Calculated properties

BiPCl [C2/m] | r2SCAN+rVV10 | mean Bader charge (Bi) 1.20 e | mean Bader charge (P) -0.51 e | mean Bader charge (Cl) -0.69 e